DFT results

Within TASK, an N dangling bond (backed by two Si) with added F near the interface of Si<sub>3</sub>N<sub>4</sub> on the polar faces of GaN (5.4 Å into the amorphous Si3N4 from interface 1, the Ga face, (0001), of GaN against Si3N4) (remark: one site in one model; shallow levels aren't counted; a lower structure may be missing; the passivant doesn't stay bonded at the defect; the defect moves or rebonds away from this site) is found to have a lowest-energy charge state with the Fermi level at the GaN valence band edge of -1 e and a stable charge state for the Fermi level at the GaN conduction band minimum of -2 e.

Within TASK, oxygen vacancy (V_O) in the vicinity of the HfO<sub>2</sub>/GaN(0001) interface (0.8 Å into the amorphous HfO2 from interface 1, the Ga face, (0001), of GaN against HfO2) (remark: one site in one model; shallow levels aren't counted; includes a wider rearrangement of the stack; a lower structure may be missing) is found to have a lowest-energy charge state with the Fermi level at the GaN valence band edge of 2 e and a stable charge state for the Fermi level at the GaN conduction band minimum of 0.00 e.